Simulation summary

According to a dielectric-dependent hybrid + spin-orbit coupling, Ba₀.₅Sr₀.₅HfO₃/La₀.₅Bi₀.₅ScO₃, pseudomorphic on Ba₀.₅Sr₀.₅HfO₃(001) has a valence band offset of Ba₀.₅Sr₀.₅HfO₃ with respect to La₀.₅Bi₀.₅ScO₃ of -1.236 eV, a computed band gap E_g of Ba₀.₅Sr₀.₅HfO₃ of 6.000 eV and a computed band gap E_g of La₀.₅Bi₀.₅ScO₃ of 3.858 eV.

According to HSE06 + spin-orbit coupling, MgS/GaAs0.9375P0.0625 on GaAs(110) has a valence band offset of MgS with respect to GaAs₀.₉₃₇₅P₀.₀₆₂₅ of -2.670 eV, a computed band gap E_g of MgS of 4.532 eV and a computed band gap E_g of GaAs₀.₉₃₇₅P₀.₀₆₂₅ of 1.349 eV.

At the HSE06 + spin-orbit coupling level, ZnS0.1875Se0.8125/GaAs0.8125P0.1875 on Ge(110) shows a valence band offset of ZnS₀.₁₈₇₅Se₀.₈₁₂₅ with respect to GaAs₀.₈₁₂₅P₀.₁₈₇₅ of -0.964 eV, a computed band gap E_g of ZnS₀.₁₈₇₅Se₀.₈₁₂₅ of 2.360 eV and a computed band gap E_g of GaAs₀.₈₁₂₅P₀.₁₈₇₅ of 1.440 eV.

At the a dielectric-dependent hybrid + spin-orbit coupling level, Na₀.₅Ag₀.₅TaO₃/NaTaO₃, pseudomorphic on NaTaO₃(001) shows a valence band offset of Na₀.₅Ag₀.₅TaO₃ with respect to NaTaO₃ of 0.932 eV, a computed band gap E_g of Na₀.₅Ag₀.₅TaO₃ of 3.413 eV and a computed band gap E_g of NaTaO₃ of 4.481 eV.

According to HSE06 + spin-orbit coupling, In₀.₇₅Ga₀.₂₅As₀.₁₈₇₅P₀.₈₁₂₅/Zn₀.₆₈₇₅Cd₀.₃₁₂₅Se₀.₇₅Te₀.₂₅, pseudomorphic on InP(110) has a valence band offset of In₀.₇₅Ga₀.₂₅As₀.₁₈₇₅P₀.₈₁₂₅ with respect to Zn₀.₆₈₇₅Cd₀.₃₁₂₅Se₀.₇₅Te₀.₂₅ of 0.274 eV, a computed band gap E_g of In₀.₇₅Ga₀.₂₅As₀.₁₈₇₅P₀.₈₁₂₅ of 1.152 eV and a computed band gap E_g of Zn₀.₆₈₇₅Cd₀.₃₁₂₅Se₀.₇₅Te₀.₂₅ of 1.626 eV.

According to a dielectric-dependent hybrid + spin-orbit coupling, La0.5Y0.5ScO3/K0.5Na0.5TaO3 on La0.5Y0.5ScO3(001) has a valence band offset of La₀.₅Y₀.₅ScO₃ with respect to K₀.₅Na₀.₅TaO₃ of 0.011 eV, a computed band gap E_g of La₀.₅Y₀.₅ScO₃ of 6.313 eV and a computed band gap E_g of K₀.₅Na₀.₅TaO₃ of 3.844 eV.

At the HSE06 + spin-orbit coupling level, Al₀.₆₈₇₅Ga₀.₃₁₂₅N/In₀.₁₂₅Ga₀.₈₇₅N, pseudomorphic on GaN(0001) (remark: this method failed a lab check: barrier for holes) shows a valence band offset of Al₀.₆₈₇₅Ga₀.₃₁₂₅N with respect to In₀.₁₂₅Ga₀.₈₇₅N of -0.531 eV.

According to HSE06 + spin-orbit coupling, GaN/Al₀.₄₃₇₅Ga₀.₅₆₂₅N, pseudomorphic on GaN(10−10) (remark: this method failed a lab check: barrier for holes) has a valence band offset of GaN with respect to Al₀.₄₃₇₅Ga₀.₅₆₂₅N of 0.264 eV.

At the HSE06 + spin-orbit coupling level, Ge/ZnSe0.8125Te0.1875 on Ge(110) shows a valence band offset of Ge with respect to ZnSe₀.₈₁₂₅Te₀.₁₈₇₅ of 1.161 eV, a computed band gap E_g of Ge of 0.716 eV and a computed band gap E_g of ZnSe₀.₈₁₂₅Te₀.₁₈₇₅ of 2.020 eV.

At the a dielectric-dependent hybrid + spin-orbit coupling level, BiAl0.5Sc0.5O3/SrSn0.75Ti0.25O3 on SrSn0.75Ti0.25O3(001) shows a valence band offset of BiAl₀.₅Sc₀.₅O₃ with respect to SrSn₀.₇₅Ti₀.₂₅O₃ of 0.814 eV, a computed band gap E_g of BiAl₀.₅Sc₀.₅O₃ of 3.515 eV and a computed band gap E_g of SrSn₀.₇₅Ti₀.₂₅O₃ of 5.160 eV.

At the HSE06 + spin-orbit coupling level, GaP0.625Sb0.375/Ge0.96875Sn0.03125 on Ge(110) shows a valence band offset of GaP₀.₆₂₅Sb₀.₃₇₅ with respect to Ge₀.₉₆₈₇₅Sn₀.₀₃₁₂₅ of -0.389 eV and a computed band gap E_g of Ge₀.₉₆₈₇₅Sn₀.₀₃₁₂₅ of 0.579 eV.

According to HSE06 + spin-orbit coupling, Ge/GaAs on ZnSe(110) has a valence band offset of Ge with respect to GaAs of 0.583 eV, a computed band gap E_g of Ge of 0.713 eV and a computed band gap E_g of GaAs of 1.311 eV. Experiment gives the interface of Ge with GaAs a valence band offset of 0.5 eV (in size, film, (111) face, Ga-face (2x2) GaAs substrate, 13 A epitaxial Ge, XPS).

According to HSE06 + spin-orbit coupling, In₀.₅Al₀.₅Sb/MgSe₀.₂₅Te₀.₇₅, pseudomorphic on In₀.₅Al₀.₅Sb(110) has a valence band offset of In₀.₅Al₀.₅Sb with respect to MgSe₀.₂₅Te₀.₇₅ of 1.509 eV, a computed band gap E_g of In₀.₅Al₀.₅Sb of 0.999 eV and a computed band gap E_g of MgSe₀.₂₅Te₀.₇₅ of 2.811 eV.

At the a dielectric-dependent hybrid + spin-orbit coupling level, β-Al₀.₇₅In₀.₅Ga₀.₇₅O₃/β-Al₀.₇₅In₀.₂₅GaO₃, pseudomorphic on β-Ga₂O₃(−201) (remark: this method failed a lab check: barrier for holes) shows a valence band offset of β-Al₀.₇₅In₀.₅Ga₀.₇₅O₃ with respect to β-Al₀.₇₅In₀.₂₅GaO₃ of 0.232 eV.

At the a dielectric-dependent hybrid + spin-orbit coupling level, β-Al₀.₂₅Ga₁.₇₅O₃/β-Al₁.₂₅In₀.₅Ga₀.₂₅O₃, pseudomorphic on β-Al₀.₂₅Ga₁.₇₅O₃(010) (remark: this method failed a lab check: barrier for holes) shows a valence band offset of β-Al₀.₂₅Ga₁.₇₅O₃ with respect to β-Al₁.₂₅In₀.₅Ga₀.₂₅O₃ of 0.155 eV.

According to a dielectric-dependent hybrid + spin-orbit coupling, β-Al0.75Ga1.25O3/β-Al0.25In0.25Ga1.5O3 on β-Al0.25In0.25Ga1.5O3(010) (remark: this method failed a lab check: barrier for holes) has a valence band offset of β-Al₀.₇₅Ga₁.₂₅O₃ with respect to β-Al₀.₂₅In₀.₂₅Ga₁.₅O₃ of 0.009 eV.